monoclinic ZrO<sub>2</sub> (space group P2<sub>1</sub>/c), substitutional hafnium impurity at the zirconium site next to a substitutional fluorine impurity at the oxygen site, charge 0, spin 1/2, on the O site with 3 Zr at a mean 2.09 Å, about C1 symmetry, nucleus: Zr with 7 O at 2.09 to 2.28 Å, 3.37 Å from the atom with the most spin | r2SCAN on HSE06 geometries (remark: hardly checked against measurements for such a metal; the orbital term is left out, and may be large; the isotropic part lacks core polarization; in a test radical the isotropic part was over 25% off the all-electron value) | axial ⁹¹Zr hyperfine coupling b (A∥ = a + 2b) -4.23 MHz